Computed values

compound & case & functional & remark & result \\
\hline
interstitial H in the near-interface region of the Al$_{2}$O$_{3}$/GaN(0001) system & 4.6 Å into amorphous Al$_{2}$O$_{3}$ from interface 2, N face (000-1) of GaN against Al$_{2}$O$_{3}$, bonded to 1 O at charge +1 and to 1 Al at charge -1 & hybrid DFT (HSE06) & one site in one model; its depth differs with its charge & total spin magnetisation in charge state +1 0.00 Bohr magnetons; length of the shortest bond formed by the H atom, with O, charge state +1 0.971 Å; intrinsic atomic orbital (IAO) partial charge of H in charge state +1 0.39 e \\
V_O near the a-HfO$_{2}$/a-In$_{3}$GaZn$_{2}$O$_{8}$ interface & 1.7 Å from interface 1 in a-In$_{3}$GaZn$_{2}$O$_{8}$, coordinated by 1 Ga, 2 In and 1 Zn & hybrid DFT (HSE06) & one site in one model & total spin magnetisation in charge state +1 1 Bohr magnetons; shortest distance between neighbouring atoms across the vacancy, Ga-Zn, charge state +1 3.11 Å; largest atomic Hirshfeld spin population, on Ga, charge state +1 0.36 Bohr magnetons \\
Li_ad on free-standing ML 2H-MoSe$_{2}$ & - & hybrid DFT (HSE06) & such sites, shapes and spins missed their lab check & spin magnetic moment per supercell, charge state +1 0.0 Bohr magnetons; nearest-neighbor distance of the Li atom (to Se) in the +1 charge state 2.51 Å; elevation of the lithium atom above the sheet's outer plane of atoms with charge +1 1.59 Å; q$_{Bader}$(Li), charge state +1 0.90 e; spin magnetic moment per supercell, charge state 0 1 Bohr magnetons; nearest-neighbor distance of the Li atom (to Se) in the 0 charge state 2.45 Å \\
C_S in free-standing monolayer 2H-WS$_{2}$ under 2% biaxial tensile strain & - & hybrid DFT (HSE06) & such sites, shapes and spins missed their lab check & spin magnetic moment per supercell, charge state 0 0.0 Bohr magnetons; nearest-neighbor distance of the C atom (to W) in the 0 charge state 2.03 Å; q$_{Bader}$(C), charge state 0 -1.03 e; spin magnetic moment per supercell, charge state -1 1 Bohr magnetons; nearest-neighbor distance of the C atom (to W) in the -1 charge state 2.06 Å; q$_{Bader}$(C), charge state -1 -1.09 e \\
regular Si-Si bond with added F near the interface of Si4O5N2 on Si(001) & Si side of interface 1, d = 1.0 Å & hybrid DFT (HSE06) & one site in one model & total spin magnetisation in charge state +1 0.00 Bohr magnetons; length of the shortest bond formed by the F atom, with Si, charge state +1 1.655 Å; intrinsic atomic orbital (IAO) partial charge of F in charge state +1 -0.51 e \\
H interstitial (H_i) near the interface, nitrided SiO$_{2}$ on 4H-SiC polar faces & 1.9 Å inside amorphous SiO$_{2}$ from interface 1 between nitrided SiO$_{2}$ and the (0001) Si face of 4H-SiC, coordinated by 1 N (q = +1) or 1 Si (q = -1) & hybrid DFT (HSE06) & one site in one model & total spin magnetisation in charge state -1 0.00 Bohr magnetons; length of the shortest bond formed by the H atom, with Si, charge state -1 1.469 Å; intrinsic atomic orbital (IAO) partial charge of H in charge state -1 -0.22 e \\
V_Si near the interface of a pseudomorphic Si$_{0.75}$Ge$_{0.25}$ epilayer on Si(001) & 4.8 Å deep in Si$_{0.75}$Ge$_{0.25}$, measured from interface 1, 4-fold coordinated by Si & hybrid DFT (HSE06) & one site in one model & total spin magnetisation in charge state 0 0.00 Bohr magnetons; shortest Si-Si distance across the vacancy in charge state 0 2.85 Å \\
near-interface H interstitial in GeO$_{2}$/Ge(001) & 6.3 Å on the Ge side of interface 1, coordinated by 2 Ge at charge +1 and by 1 Ge at charge -1 & hybrid DFT (HSE06) & one site in one model; its depth differs with its charge & total spin magnetisation in charge state -1 0.00 Bohr magnetons; length of the shortest bond formed by the H atom, with Ge, charge state -1 1.658 Å; intrinsic atomic orbital (IAO) partial charge of H in charge state -1 -0.17 e \\
Ag on Pd's site beside a vacancy of Se in free-standing monolayer PdSe2 (pentagonal) & - & hybrid DFT (HSE06) & such sites, shapes and spins missed their lab check & spin magnetic moment per supercell, charge state +1 0.0 Bohr magnetons; nearest-neighbor distance of the Ag atom (to Se) in the +1 charge state 2.47 Å; q$_{Bader}$(Ag), charge state +1 0.39 e; spin magnetic moment per supercell, charge state 0 1 Bohr magnetons; nearest-neighbor distance of the Ag atom (to Se) in the 0 charge state 2.51 Å; q$_{Bader}$(Ag), charge state 0 0.38 e \\
single S atom on freestanding pristine hexagonal 2L-SiO$_{2}$ & at its deepest site & RPBE-D3(0) on r²SCAN+rVV10 geometries & - & total spin moment M$_{s}$ 2 Bohr magnetons \\
oxygen vacancy with incorporated nitrogen near the interface between amorphous SiO$_{2}$ and the amorphous InGaZnO$_{4}$ beneath it & 0.7 Å deep in a-InGaZnO$_{4}$, measured from interface 2 & hybrid DFT (HSE06) & one site in one model & total spin magnetisation in charge state 0 1 Bohr magnetons; length of the shortest bond formed by the N atom, with Si, charge state 0 1.737 Å; intrinsic atomic orbital (IAO) partial charge of N in charge state 0 -0.86 e; largest atomic Hirshfeld spin population, on N, charge state 0 0.79 Bohr magnetons \\
a Si vacancy with added 2 H near the interface of HfO2/SiO2 on Si0.75Ge0.25(001) strained to Si & 3.1 Å into the Si0.75Ge0.25 from interface 1, the upper (001) face of Si0.75Ge0.25 against SiO2 & hybrid DFT (HSE06) & one site in one model & total spin magnetisation in charge state -2 0.00 Bohr magnetons \\